| compound | case | functional | remark | result |
|---|---|---|---|---|
| HF-induced splitting of the Si–N bond in a water-solvated silicon nitride cluster (SiF3-NHSiF3) | 3 added explicit waters, c(etchant) = 1 mol/L, along the associative path | LC-ωPBE-D3(BJ)/SMD//B3LYP-D4 | this method missed its lab check; in ωB97M-V/SMD it lies below a neighboring minimum, so is no barrier from that side | ΔG(TS3, H transfer) vs. separated reactants at 25 °C 1.8 kJ/mol |
| the aqueous cleavage of the Si-O bond of Si(OH)3-OAs(OH)2 (a cluster model of arsenic-doped oxide) by H2F3⁻ | 3 further explicit waters, etchant at 1 mol/L, associative path | PBE0-D3(BJ)/SMD//B3LYP-D4 | this method missed its lab check; in ωB97M-V/SMD it lies below a neighboring minimum, so is no barrier from that side | Gibbs energy of the third activated complex (breaking of the Si-O bond and transfer of H) minus that of the separated reactants at 25 °C 26.1 kJ/mol |
| the aqueous cleavage of the Si-Ge bond of SiH2(GeH3)-GeH3 (a cluster model of SiGe) by HF | 6 further explicit waters, etchant at 1 mol/L, associative path | ωB97M-V/C-PCM//B3LYP-D4 | this method missed its lab check; in ωB97M-V/SMD it lies below a neighboring minimum, so is no barrier from that side | ΔG(TS3, H transfer) vs. separated reactants at 25 °C 98.7 kJ/mol |
| wet-etch step in which aqueous F⁻ breaks the Si-O bond of the SiO2 cluster model SiF3-OSi(OH)3 | 4 added explicit waters, c(etchant) = 1 mol/L, along the associative path | ωB97M-V/SMD//B3LYP-D4 | this method missed its lab check; in ωB97M-V/SMD it lies below a neighboring minimum, so is no barrier from that side | ΔG(separated reactants → TS3) at 25 °C with 2 H transfers in TS3 -8.9 kJ/mol; free energy of the H-transfer transition state TS4 relative to the isolated reactants at 25 °C -16.3 kJ/mol |